{"formula": "bare Mo(110) slab", "case": "C atom (bonded to H, 2 C and Co; one of 3 alike) of intact adsorbed CoCp2, areal coverage of 0.89 per square nanometer", "xc": "r²SCAN ΔSCF on r²SCAN+rVV10 geometries", "remark": "not checked against measurements; partly dissociated, with a bond stretched by over 18%", "E_B(C 1s) + Φ(adsorbate-free surface) − E_B(C 1s of C bonded to 4 H in gas-phase CH4) [eV]": -2.16, "initial-state C 1s binding energy shift (vs. C bound to 4 H in gaseous CH4, work function of the adsorbate-free surface added) [eV]": 2.03, "final-state (FS) term of the C 1s CLS (ref. C bound to 4 H in CH4 gas, adsorbate-free surface WF added) [eV]": -4.19}
{"formula": "Si3Ge (P-4m2) doped with boron to 1.9×10²⁰ cm⁻³ (0.521% of the silicon sites)", "case": "ordered alloy, supercell with periodic neutral dopants, site neighbouring 4 Si, lattice constants from r2SCAN for the undoped host, -42m site, no spin-orbit", "xc": "DFT-r2SCAN", "remark": "not checked against measurements; another form is close in energy, and other methods may prefer it", "penetration of the Fermi level into the valence band [eV]": 0.123, "energy difference between the conduction band edge and the Fermi level (E_c − E_F) [eV]": 0.658}
{"formula": "hydroxylated α-cristobalite SiO2(101) (single silanols, 4.9 OH/nm²)", "case": "band of the Ge-O stretch of OH bonded to Ge (mixed with the torsion of OH bonded to Ge; one mode per cell) at the reacting site after the step Ge-O-H* + HfCl4 → Ge-O-HfCl3* + HCl (earlier: GeCl4 binds at O-H and loses Cl as HCl, then H2O replaces the grafted group's Cl with OH, releasing HCl (three times)), computational cell 1.6 nm² in area", "xc": "r²SCAN+rVV10", "remark": "such values missed their lab check in r2SCAN+rVV10; the product may have lower forms; less sure, as it couples to atoms that were held", "wave number (harmonic) [cm⁻¹]": 760}
{"formula": "CH3O on EtCp-precovered Ru(10-15) (1.8 EtCp/nm²)", "case": "slab area 1.69 × 10⁻¹⁴ cm² per cell", "xc": "optB88-vdW//rev-vdW-DF2", "remark": "the same calculation in rev-vdW-DF2 missed its lab check on clean surfaces", "ΔE_form with CH4, H2O and H2 gases as the energy reference [eV]": -0.02}
{"formula": "single N atom inserted into amorphous MoN", "case": "one supercell, lowest-energy site, neighbors Mo 2.08, Mo 2.10, Mo 2.10, Mo 2.19, Mo 2.26, Mo 2.34 Å, no zero-point energy", "xc": "RPBE on rescaled r²SCAN geometries", "remark": "not checked against measurements; a learned potential made the glass", "E_sol (most stable site, per atom, vs. N2 gas) [eV]": -0.11}
{"formula": "rhombohedral Bi2Te3", "sg": "R-3m", "case": "Ge on Te's site, on the 6c site with 3 Bi + 2 Te neighbours at a mean 3.36 Å", "xc": "r²SCAN+rVV10 with HSE06 band edges", "remark": "unreliable, as a larger cell changes the relaxation energy greatly; this method missed its lab check on levels", "Franck–Condon relaxation energy on electron trapping by the +4 charge state [eV]": 0.12, "avg. phonon energy (e⁻ capture at q = +4) [meV]": 11}
{"formula": "CoCp(CO)2 adsorbed on a free monolayer of WS2", "case": "associative (non-dissociative) adsorption at 0.72 nm⁻²", "xc": "rev-vdW-DF2//r²SCAN+rVV10", "remark": "not checked against measurements", "adsorption energy, negative when adsorption is favourable [eV]": -0.48}
{"formula": "amorphous HfO2 with 6.7 OH per nm², then with OH replaced by F at 6.7 per nm²", "case": "recoil ejection of HfF from the surface, outward-normal kick to HfF (2× Hf-O, 3× Hf-F surface bonds, Hf at −1.90 Å relative to the highest atom), 1.19 nm² cell area, 0 K, one trajectory, 16.91 eV recoil, fragment comprising the kicked atoms and ligands that remained bound to them, less any that dissociated", "xc": "r²SCAN molecular dynamics", "remark": "a learned potential made the glass", "restoring force acting on the outgoing fragment, t = 14.26 fs [eV/Å]": 5.97, "restoring force acting on the outgoing fragment, t = 26.52 fs [eV/Å]": 8.28, "restoring force acting on the outgoing fragment, t = 42.92 fs [eV/Å]": 8.77, "restoring force acting on the outgoing fragment, t = 66.58 fs [eV/Å]": 4.54, "restoring force acting on the outgoing fragment, t = 95.23 fs [eV/Å]": 2.04, "restoring force acting on the outgoing fragment, t = 133.89 fs [eV/Å]": 1.91}
{"formula": "ScAl", "sg": "#221", "case": "vacancy-mediated ruthenium diffusion, starting from Ru_Sc + V_Sc, lowest-energy pair with Ru moved to the Al site", "xc": "DFT-r2SCAN", "remark": "not checked against measurements; the whole cell distorts, so it may depend on the cell's size; an upper bound; activation energies built on it missed their lab check", "barrier to long-range 3D migration [eV]": 1.57, "highest transition-state energy among the impurity hops, referenced to the ground-state impurity–vacancy complex [eV]": 1.39}
{"formula": "entrance-channel complex of the gas-phase AlH(CH3)(NH2) + NH3 → AlH(NH2)2 + CH4 protolysis", "case": "singlet spin state", "xc": "r²SCAN-D4//ωB97X-D3(BJ)", "remark": "not checked against measurements", "enthalpy minus the summed enthalpies of the isolated reactants, all at 298 K [kJ mol⁻¹]": -89.6}
{"formula": "Si(100)-(2×1), with one Cl on each dimer atom", "case": "C atom (in CH3; bonded to 3 H, and to Si of the surface) of reacted ZnMe2 (split into CH3ClZn (with Cl from the slab, with no bond to the surface) and CH3 (on Si)), coverage 0.85 per nm²", "xc": "HSE06 ΔSCF on r²SCAN+rVV10 geometries", "remark": "its lab check passed, but had no case like this; other products may be lower", "BE(C 1s) relative to E_vac of the surface prior to adsorption (single-line experimental calibration) [eV]": 289.30}
{"formula": "bare RuAl(110)", "case": "ordered monolayer of the carboxylic acid C7H5F9O2 (R-COOH → RCOO* + ½ H2, R = 1H,1H,2H,2H-perfluorohexyl), 2.66 molecules per nm², 1 per cell", "xc": "rev-vdW-DF2", "remark": "this kind of calculation missed its lab check; r2SCAN+rVV10's magnetism here may be an artefact", "coating thickness t (highest atom of the surface before coating to highest atom of the monolayer, H ignored) [Å]": 8.1}